Calculated properties

zinc-blende AlAs, diffusion of interstitial N, neutral, unpaired electrons: 1; CCSD(T) embedded in RPA+ (remark: The program warned of lost_moment); migration energy for three-dimensional diffusion 1.75 eV
monoclinic C8H4F3N in P21/c, No. 14, vacant N site; hybrid DFT (HSE06); (+/0) level relative to the valence band maximum 1.03 eV; (+/0) level's depth below the conduction band minimum 3.74 eV; (0/-) level relative to the valence band maximum 4.57 eV; (0/-) level's depth below the conduction band minimum 0.20 eV
rhombohedral Sr3InRhO6 in R-3c, No. 167, Fe dopant on a Rh site, in the growth regime where the defect forms most readily; r²SCAN with HSE06 band edges; formation energy with the Fermi level at midgap 0.39 eV
Cs2Au2SnS4 in Fddd, (001) surface, ending in CsAu over 2 S; r²SCAN+rVV10; surface energy 0.24 J/m²
Hf2Zr2C3 in C2/m, (001) surface, ending in Hf over C; DFT (r2SCAN); Δz of surface Hf (positive away from the slab center) -0.12 Å
Ba4SeS3 in Cmmm, K on Ba's site, site 4g at 0.24 0 0; r²SCAN+rVV10 with HSE06 band edges (remark: further charges may be stable); emission FWHM at 300 K for electron capture in charge state 0 0.38 eV
triclinic RbReH2Cl8 in P-1, No. 2; r²SCAN+rVV10; net magnetization 0.17 Bohr magnetons per atom
monoclinic ordered Hf0.5Zr0.5O2 in Pc, No. 7, Ta dopant on a Hf site next to a vacant Zr site, chemically ordered alloy; hybrid DFT (HSE06) (remark: some electrons of Ta_Hf–v_Zr(-7) may be the host's own; Ta_Hf–v_Zr(-7) may not be converged; Ta_Hf–v_Zr can rearrange into a lower defect; some electrons of Ta_Hf(-4) may be the host's own; v_Zr can rearrange into a lower defect); E_bind (Fermi level at the conduction band minimum, energy released on pairing) -1.13 eV
tetragonal CO2 in P42/mnm, No. 136, (001)-oriented surface, CO2 termination above CO2, from the bulk band edges; r²SCAN+rVV10; ionisation energy 8.61 eV
alpha-quartz SiO2 in P3221, No. 154, Zr dopant on a Si site next to the F interstitial; hybrid DFT (HSE06) (remark: Zr_Si–F_i can rearrange into a lower defect); (0/-) level relative to the valence band maximum 1.94 eV; (0/-) level's depth below the conduction band minimum 5.85 eV
tetragonal AgCuZnSnTe4 in I-4, No. 82, vacant Zn site; r²SCAN+rVV10 with HSE06 band edges (remark: further charges may be stable); (-/2-) level relative to the valence band maximum 0.12 eV; (-/2-) level's depth below the conduction band minimum 0.32 eV
Cu2MgSiSe4 in Pmn21, Gd on Cu's site, in the growth that favours it most; r²SCAN with HSE06 band edges; formation energy in the 0 charge state with the Fermi level at the valence band maximum 3.82 eV; formation energy in the -1 charge state with the Fermi level at the valence band maximum 5.95 eV; formation energy in the -2 charge state with the Fermi level at the valence band maximum 7.60 eV
Ca2V3O8 in C2/m, (110) surface, ending in O over O and CaV, from the bulk band edges; hybrid DFT (HSE06); ionisation energy 5.96 eV
NiAs-type BaO, (11-24)-oriented surface, BaO termination above BaO, from the bulk band edges; DFT (r2SCAN); ionisation energy 3.25 eV; vs measured: BaO (Fm-3m): ionisation energy 5 eV (photoemission threshold)
tetragonal Y2Be2GeO7 in P-421m, No. 113, (101)-oriented surface, BeO (out of BeO2) termination above O (out of BeO2) and YO, from the bulk band edges; DFT (r2SCAN); ionisation energy 7.44 eV
orthorhombic PtGeSe in Pca21, No. 29, F dopant on a Se site, in the growth regime where the defect forms most readily; r²SCAN with HSE06 band edges (remark: further charges may be stable); formation energy in the +1 charge state with the Fermi level at the valence band maximum 0.27 eV; formation energy in the 0 charge state with the Fermi level at the valence band maximum 1.12 eV